At the PBE level, ZrSi4C5 (space group R3m, #160) (remark: without LO-TO splitting) shows a highest-frequency Γ mode without LO–TO splitting of 887 cm⁻¹.